Relaxed structures from a DFT study of these cases:
- the reaction Fe(hfac)* + Hhfac(g) → Fe(hfac)2* + 0.5 H2(g) at the added Fe atom (originally bonded to 4 Fe) on Fe(110) with an adatom
- the reaction Fe(hfac)2* → Fe(hfac)2(g) at the added Fe atom (originally bonded to 4 Fe) on Fe(110) with an adatom
- the reaction Fe* + 2 Hhfac(g) → Fe(hfac)2(g) + H2(g) at the added Fe atom (originally bonded to 4 Fe) on Fe(110) with an adatom
- the etch reaction Fe(s) + 2 Hhfac(g) → Fe(hfac)2(g) + H2(g) of bulk Fe (Im-3m)
- the added Fe atom (originally bonded to 4 Fe) carrying 1 hfac on Fe(110) with an adatom
- the added Fe atom (originally bonded to 4 Fe) carrying 2 hfac on Fe(110) with an adatom

They can include metastable forms and reference structures, such as a clean host or a free molecule. Learned potentials proposed many of the starting structures, and made any amorphous part.

A slab (C10F12Fe76H2O4, net moment 211.5 μB), relaxed in r2SCAN+rVV10 with the first 25 atoms held:
104
Lattice="14.2745 0 0 7.1372 10.0936 0 0 0 25" pbc="T T F"
Fe 0 0 6
Fe 2.855 0 6
Fe 5.71 0 6
Fe 8.565 0 6
Fe 11.42 0 6
Fe 1.427 2.019 6
Fe 4.282 2.019 6
Fe 7.137 2.019 6
Fe 9.992 2.019 6
Fe 12.847 2.019 6
Fe 2.855 4.037 6
Fe 5.71 4.037 6
Fe 8.565 4.037 6
Fe 11.42 4.037 6
Fe 14.274 4.037 6
Fe 4.282 6.056 6
Fe 7.137 6.056 6
Fe 9.992 6.056 6
Fe 12.847 6.056 6
Fe 15.702 6.056 6
Fe 5.71 8.075 6
Fe 8.565 8.075 6
Fe 11.42 8.075 6
Fe 14.274 8.075 6
Fe 17.129 8.075 6
Fe 7.147 0.005 8.028
Fe 12.851 0.002 7.976
Fe 2.847 2.006 7.971
Fe 5.693 2.003 7.995
Fe 8.551 2.031 8.028
Fe 11.436 2.03 7.992
Fe 14.298 2.022 7.994
Fe 4.278 4.029 8
Fe 7.102 4.025 8.01
Fe 9.994 4.038 8.001
Fe 15.707 4.046 8
Fe 12.88 4.05 8.009
Fe 8.549 6.043 7.993
Fe 11.434 6.048 8.028
Fe 5.686 6.054 7.995
Fe 14.291 6.07 7.994
Fe 17.138 6.069 7.971
Fe 7.135 8.072 7.976
Fe 12.839 8.071 8.029
Fe 15.709 8.098 7.984
Fe 18.551 8.093 8.005
Fe 8.57 10.077 8.005
Fe 11.412 10.069 7.984
Fe 9.98 0.032 8.056
Fe 10.002 8.043 8.055
Fe 14.24 0.018 9.971
Fe 1.48 1.973 9.997
Fe 4.229 1.982 9.976
Fe 6.933 1.994 10.045
Fe 12.915 2.017 9.952
Fe 2.855 4.037 9.955
Fe 8.533 4.004 9.955
Fe 11.452 4.072 9.956
Fe 7.068 6.057 9.955
Fe 13.051 6.082 10.046
Fe 15.755 6.093 9.974
Fe 18.505 6.102 9.999
Fe 5.745 8.057 9.969
Fe 8.478 8.095 10.029
Fe 14.339 8.125 9.982
Fe 17.076 8.145 9.972
Fe 10.044 10.023 9.971
Fe 12.784 10.045 9.982
Fe 18.642 10.074 10.029
Fe 10.093 2.012 10.084
Fe 5.599 4.033 10.095
Fe 14.385 4.042 10.097
Fe 9.894 6.064 10.082
Fe 8.48 0.146 10.16
Fe 11.505 7.931 10.16
O 7.998 3.813 11.885
Fe 9.991 4.041 11.94
O 11.985 4.267 11.887
C 9.103 1.031 12.036
C 7.687 1.354 12.007
O 10.049 2.023 12.036
C 7.16 2.725 11.951
C 12.824 5.354 11.952
O 9.935 6.059 12.034
C 12.298 6.725 12.008
C 10.883 7.049 12.037
H 7.038 0.648 12.515
H 12.948 7.432 12.514
F 14.587 3.931 12.645
F 5.398 4.147 12.649
F 9.249 8.637 12.708
F 17.876 9.539 12.709
F 5.141 2.014 13.005
C 6.056 2.995 12.953
C 13.929 5.083 12.952
F 14.843 6.063 13.006
C 10.465 8.131 13.014
C 16.659 10.043 13.014
F 15.79 9.016 13.054
F 11.334 9.158 13.053
F 6.548 3.155 14.19
F 13.439 4.919 14.189
F 9.61 0.444 14.259
F 10.376 7.638 14.259

A slab (C10F12Fe76H2O4, net moment 211.5 μB), relaxed in r2SCAN+rVV10 with the first 25 atoms held:
104
Lattice="14.2745 0 0 7.1372 10.0936 0 0 0 25" pbc="T T F"
Fe 0 0 6
Fe 2.855 0 6
Fe 5.71 0 6
Fe 8.565 0 6
Fe 11.42 0 6
Fe 1.427 2.019 6
Fe 4.282 2.019 6
Fe 7.137 2.019 6
Fe 9.992 2.019 6
Fe 12.847 2.019 6
Fe 2.855 4.037 6
Fe 5.71 4.037 6
Fe 8.565 4.037 6
Fe 11.42 4.037 6
Fe 14.274 4.037 6
Fe 4.282 6.056 6
Fe 7.137 6.056 6
Fe 9.992 6.056 6
Fe 12.847 6.056 6
Fe 15.702 6.056 6
Fe 5.71 8.075 6
Fe 8.565 8.075 6
Fe 11.42 8.075 6
Fe 14.274 8.075 6
Fe 17.129 8.075 6
Fe 7.146 0.005 8.027
Fe 12.85 0.001 7.976
Fe 2.848 2.007 7.972
Fe 5.691 2.005 7.994
Fe 8.551 2.029 8.026
Fe 11.437 2.03 7.994
Fe 14.297 2.022 7.995
Fe 4.277 4.031 8
Fe 7.103 4.024 8.009
Fe 9.993 4.036 7.999
Fe 15.706 4.046 8
Fe 12.88 4.051 8.009
Fe 8.549 6.043 7.993
Fe 11.433 6.046 8.028
Fe 5.688 6.055 7.994
Fe 14.292 6.071 7.994
Fe 17.135 6.069 7.971
Fe 7.136 8.074 7.976
Fe 12.838 8.07 8.027
Fe 15.708 8.1 7.984
Fe 18.55 8.092 8.005
Fe 8.571 10.079 8.004
Fe 11.412 10.069 7.984
Fe 9.981 0.032 8.054
Fe 10.002 8.044 8.054
Fe 14.241 0.018 9.973
Fe 1.48 1.976 9.995
Fe 4.228 1.986 9.978
Fe 6.933 1.994 10.043
Fe 12.918 2.016 9.96
Fe 8.534 4.001 9.955
Fe 17.128 4.042 9.955
Fe 11.451 4.069 9.953
Fe 7.071 6.059 9.951
Fe 13.05 6.081 10.044
Fe 15.754 6.095 9.974
Fe 18.505 6.104 9.995
Fe 5.746 8.059 9.971
Fe 8.483 8.095 10.029
Fe 14.335 8.124 9.981
Fe 17.076 8.146 9.972
Fe 10.046 10.025 9.969
Fe 12.781 10.045 9.982
Fe 18.642 10.074 10.025
Fe 10.09 2.009 10.08
Fe 5.599 4.036 10.094
Fe 14.382 4.043 10.094
Fe 9.893 6.061 10.086
Fe 8.476 0.143 10.158
Fe 11.503 7.928 10.159
O 8.001 3.807 11.885
Fe 9.996 4.027 11.939
O 11.989 4.257 11.885
C 12.826 5.347 11.95
C 9.098 1.02 12.033
C 7.683 1.349 12.005
O 10.047 2.009 12.032
C 7.16 2.721 11.95
O 9.933 6.045 12.037
C 12.295 6.716 12.007
C 10.879 7.037 12.037
H 7.031 0.644 12.512
H 12.943 7.424 12.514
F 14.591 3.929 12.646
F 5.403 4.149 12.647
F 9.24 8.619 12.707
F 17.864 9.524 12.711
F 5.138 2.017 13.001
C 6.056 2.994 12.952
C 13.93 5.079 12.952
F 14.842 6.062 13.004
C 10.459 8.12 13.012
F 11.325 9.15 13.047
C 16.649 10.033 13.014
F 15.777 9.008 13.053
F 6.547 3.151 14.189
F 13.439 4.916 14.188
F 9.599 0.434 14.258
F 10.374 7.63 14.258

A slab (C10F12Fe76H2O4, net moment 211.3 μB), relaxed in r2SCAN+rVV10 with the first 25 atoms held:
104
Lattice="14.2745 0 0 7.1372 10.0936 0 0 0 25" pbc="T T F"
Fe 0 0 6
Fe 2.855 0 6
Fe 5.71 0 6
Fe 8.565 0 6
Fe 11.42 0 6
Fe 1.427 2.019 6
Fe 4.282 2.019 6
Fe 7.137 2.019 6
Fe 9.992 2.019 6
Fe 12.847 2.019 6
Fe 2.855 4.037 6
Fe 5.71 4.037 6
Fe 8.565 4.037 6
Fe 11.42 4.037 6
Fe 14.274 4.037 6
Fe 4.282 6.056 6
Fe 7.137 6.056 6
Fe 9.992 6.056 6
Fe 12.847 6.056 6
Fe 15.702 6.056 6
Fe 5.71 8.075 6
Fe 8.565 8.075 6
Fe 11.42 8.075 6
Fe 14.274 8.075 6
Fe 17.129 8.075 6
Fe 7.126 0.005 8.008
Fe 9.987 0.005 8.047
Fe 12.867 0 8.011
Fe 2.846 2.023 7.979
Fe 5.684 2.021 8.012
Fe 8.531 2.015 7.982
Fe 11.453 2.007 7.985
Fe 14.296 2.018 8.011
Fe 4.276 4.04 8.005
Fe 7.115 4.026 8.032
Fe 9.975 4.013 7.988
Fe 12.875 4.036 8.003
Fe 15.696 4.045 8.001
Fe 8.575 6.028 8.013
Fe 11.427 6.038 8.03
Fe 5.702 6.052 8.01
Fe 14.285 6.064 7.991
Fe 17.127 6.065 7.976
Fe 10.003 8.049 8.007
Fe 7.15 8.062 7.983
Fe 12.839 8.076 7.983
Fe 15.701 8.091 7.994
Fe 18.564 8.084 8.004
Fe 8.575 10.083 7.998
Fe 11.404 10.09 7.98
Fe 9.993 1.923 9.917
Fe 11.417 3.98 9.92
Fe 1.48 2.018 10.02
Fe 4.222 2.014 10.008
Fe 17.104 4.069 9.974
Fe 7.146 6.04 9.972
Fe 12.948 6.096 10.009
Fe 15.739 6.117 9.996
Fe 18.517 6.096 9.991
Fe 5.75 8.045 9.975
Fe 8.584 8.039 9.98
Fe 11.444 8.043 10.032
Fe 14.259 8.105 9.952
Fe 17.11 8.126 9.981
Fe 7.176 10.062 10
Fe 10.004 10.058 9.982
Fe 12.772 10.079 9.977
Fe 8.451 0.04 10.116
Fe 6.994 1.985 10.054
Fe 12.957 2.041 10.073
Fe 5.613 4.04 10.095
Fe 8.552 3.965 10.057
Fe 14.357 4.091 10.086
Fe 9.962 5.99 10.11
Fe 18.675 10.061 10.059
O 12.282 3.007 11.688
O 10.96 5.356 11.796
O 10.126 1.546 11.858
C 13.466 3.676 11.917
C 13.441 5.139 11.897
C 12.216 5.956 11.888
C 9.091 0.648 11.977
C 7.71 1.109 11.987
C 7.297 2.516 11.998
O 8.22 3.533 11.992
Fe 10.199 3.546 11.967
H 14.267 5.606 12.429
H 7.01 0.433 12.473
F 5.616 4.048 12.646
F 11.213 7.961 12.665
F 17.766 9.086 12.696
F 14.446 1.733 12.871
C 12.162 7.032 12.948
F 5.212 1.937 12.998
C 6.189 2.855 12.97
C 16.607 9.71 13.019
C 14.226 3.048 13.068
F 13.325 7.682 13.089
F 15.673 8.766 13.186
F 15.412 3.637 13.273
F 11.839 6.516 14.146
F 9.671 0.201 14.212
F 6.656 2.987 14.22
F 13.517 3.154 14.211

A slab (C10F12Fe76H2O4, net moment 211.2 μB), relaxed in r2SCAN+rVV10 with the first 25 atoms held:
104
Lattice="14.2745 0 0 7.1372 10.0936 0 0 0 25" pbc="T T F"
Fe 0 0 6
Fe 2.855 0 6
Fe 5.71 0 6
Fe 8.565 0 6
Fe 11.42 0 6
Fe 1.427 2.019 6
Fe 4.282 2.019 6
Fe 7.137 2.019 6
Fe 9.992 2.019 6
Fe 12.847 2.019 6
Fe 2.855 4.037 6
Fe 5.71 4.037 6
Fe 8.565 4.037 6
Fe 11.42 4.037 6
Fe 14.274 4.037 6
Fe 4.282 6.056 6
Fe 7.137 6.056 6
Fe 9.992 6.056 6
Fe 12.847 6.056 6
Fe 15.702 6.056 6
Fe 5.71 8.075 6
Fe 8.565 8.075 6
Fe 11.42 8.075 6
Fe 14.274 8.075 6
Fe 17.129 8.075 6
Fe 7.141 0.005 7.994
Fe 9.991 0.019 8.01
Fe 12.847 -0.001 7.989
Fe 2.848 2.013 7.978
Fe 5.696 2.01 7.996
Fe 8.56 2.025 8.035
Fe 11.419 2.031 8.033
Fe 14.281 2.014 8.006
Fe 4.274 4.034 8.004
Fe 7.095 4.033 7.981
Fe 10.034 4.047 7.965
Fe 12.863 4.04 8.026
Fe 15.7 4.037 7.992
Fe 8.523 6.045 7.966
Fe 5.693 6.052 8.026
Fe 11.462 6.06 7.981
Fe 14.283 6.058 8.004
Fe 17.131 6.055 7.992
Fe 7.138 8.061 8.033
Fe 9.997 8.067 8.036
Fe 12.861 8.082 7.996
Fe 15.709 8.079 7.978
Fe 18.551 8.078 8.006
Fe 8.566 10.073 8.011
Fe 11.415 10.087 7.993
Fe 8.595 4.015 9.843
Fe 9.962 6.078 9.843
Fe 5.71 0 9.966
Fe 8.557 0.03 10.005
Fe 11.432 0.003 9.986
Fe 1.449 1.991 9.989
Fe 4.233 1.991 9.982
Fe 7.035 2.007 10.049
Fe 12.854 2.014 9.993
Fe 14.335 4.04 10.049
Fe 17.12 4.027 9.99
Fe 15.711 6.066 9.99
Fe 18.497 6.053 10.049
Fe 11.521 8.086 10.049
Fe 14.324 8.102 9.982
Fe 17.108 8.102 9.989
Fe 19.977 8.079 9.993
Fe 10 10.063 10.006
Fe 21.399 10.09 9.986
Fe 10.05 2.049 10.129
Fe 5.631 3.992 10.067
Fe 11.486 4.116 10.127
Fe 7.071 5.977 10.127
Fe 12.925 6.101 10.067
Fe 8.506 8.044 10.129
O 8.954 3.032 11.685
O 9.603 7.061 11.685
C 7.772 2.335 11.906
C 6.492 3.046 11.939
Fe 9.278 5.046 11.947
C 12.064 7.047 11.939
C 10.785 7.758 11.906
C 6.277 4.499 11.98
O 11.219 4.709 12.016
O 7.337 5.384 12.017
C 12.279 5.594 11.98
H 5.716 2.482 12.45
H 12.841 7.61 12.45
F 8.984 0.447 12.673
F 13.787 3.895 12.679
F 4.771 6.198 12.68
F 9.574 9.647 12.673
C 7.979 1.301 12.989
C 5.236 4.959 12.986
C 13.32 5.132 12.985
C 10.578 8.791 12.989
F 4.175 4.142 13.059
F 14.38 5.95 13.06
F 6.885 0.566 13.22
F 11.672 9.526 13.221
F 8.329 1.885 14.148
F 10.227 8.207 14.148
F 5.764 5.042 14.216
F 12.792 5.047 14.215

A slab (C10F12Fe76H2O4, net moment 210.6 μB), relaxed in r2SCAN+rVV10 with the first 25 atoms held:
104
Lattice="14.2745 0 0 7.1372 10.0936 0 0 0 25" pbc="T T F"
Fe 0 0 6
Fe 2.855 0 6
Fe 5.71 0 6
Fe 8.565 0 6
Fe 11.42 0 6
Fe 1.427 2.019 6
Fe 4.282 2.019 6
Fe 7.137 2.019 6
Fe 9.992 2.019 6
Fe 12.847 2.019 6
Fe 2.855 4.037 6
Fe 5.71 4.037 6
Fe 8.565 4.037 6
Fe 11.42 4.037 6
Fe 14.274 4.037 6
Fe 4.282 6.056 6
Fe 7.137 6.056 6
Fe 9.992 6.056 6
Fe 12.847 6.056 6
Fe 15.702 6.056 6
Fe 5.71 8.075 6
Fe 8.565 8.075 6
Fe 11.42 8.075 6
Fe 14.274 8.075 6
Fe 17.129 8.075 6
Fe 9.99 0.013 8.041
Fe 12.835 0.005 8.019
Fe 2.853 2.008 7.991
Fe 5.706 2.007 8.001
Fe 8.536 2.018 7.995
Fe 11.435 2.035 7.972
Fe 14.293 2.003 7.984
Fe 4.27 4.034 7.985
Fe 7.108 4.037 7.992
Fe 9.98 4.048 8.01
Fe 12.891 4.042 7.96
Fe 15.718 4.034 7.985
Fe 8.552 6.049 8.019
Fe 5.686 6.069 7.985
Fe 11.428 6.054 8.032
Fe 14.288 6.06 7.994
Fe 17.133 6.061 7.991
Fe 7.145 8.077 8.022
Fe 9.993 8.061 8.045
Fe 12.853 8.069 7.983
Fe 15.71 8.077 7.981
Fe 18.544 8.096 8.02
Fe 8.572 10.075 8.017
Fe 11.415 10.08 7.989
Fe 14.273 10.084 7.984
Fe 10.005 2.071 9.908
Fe 11.552 4.084 9.941
Fe 14.274 0.006 10.01
Fe 1.438 2.004 10.001
Fe 4.277 2.021 9.984
Fe 12.899 2.046 9.969
Fe 2.858 4.034 9.984
Fe 5.645 4.027 10.004
Fe 8.438 3.965 10.042
Fe 14.336 4.032 10.005
Fe 7.062 6.049 9.962
Fe 15.726 6.042 9.988
Fe 18.541 6.078 9.997
Fe 11.566 8.063 10.016
Fe 14.297 8.051 9.972
Fe 17.092 8.093 10.031
Fe 19.968 8.104 9.996
Fe 10.02 10.083 10.01
Fe 12.831 10.078 9.995
Fe 15.593 10.065 10.012
Fe 11.456 0.074 10.147
Fe 7.044 1.971 10.071
Fe 9.896 5.917 10.077
Fe 12.957 6.049 10.057
Fe 8.542 8.047 10.115
O 9.689 7.265 11.566
O 9.114 3.07 11.668
O 10.407 0.733 11.78
O 11.026 4.746 11.757
C 9.152 0.137 11.892
C 7.93 0.955 11.889
C 7.926 2.417 11.903
Fe 11.209 2.579 11.911
C 12.175 5.496 11.902
C 12.107 6.969 11.881
C 10.906 7.809 11.878
H 7.102 0.503 12.428
H 12.931 7.429 12.423
F 9.913 9.819 12.642
F 17.251 8.207 12.679
F 6.985 4.378 12.866
C 10.822 8.862 12.956
C 16.322 9.154 12.953
C 7.18 3.059 13.056
F 12.967 3.575 13.079
C 12.965 4.965 13.081
F 14.233 5.354 13.128
F 15.139 8.526 13.087
F 12.002 9.48 13.156
F 5.984 2.491 13.263
F 10.439 8.342 14.13
F 7.893 2.932 14.194
F 12.386 5.303 14.243
F 16.641 9.664 14.154

A molecule (C10F12FeH2O4, net moment 4 μB), relaxed in r2SCAN+rVV10:
29
C10F12FeH2O4
Fe 0.001 0.001 -0.01
O -1.351 -1.075 0.82
C -1.631 -2.279 0.529
C -2.762 -2.861 1.38
F -2.427 -2.828 2.676
F -3.877 -2.137 1.223
F -3.042 -4.13 1.057
C -1.024 -3.065 -0.447
C 0.007 -2.574 -1.244
C 0.644 -3.474 -2.305
F 1.954 -3.616 -2.063
F 0.506 -2.926 -3.519
F 0.093 -4.694 -2.336
O 0.514 -1.41 -1.201
H -1.36 -4.078 -0.59
O 1.347 0.796 1.099
C 1.627 2.033 1.165
C 2.752 2.348 2.154
F 2.41 1.948 3.385
F 3.032 3.656 2.206
F 3.869 1.699 1.804
C 1.024 3.064 0.45
C -0.002 2.821 -0.46
C -0.635 3.986 -1.223
F -0.491 3.807 -2.542
F -0.085 5.165 -0.903
F -1.946 4.055 -0.957
O -0.508 1.694 -0.752
H 1.36 4.076 0.604
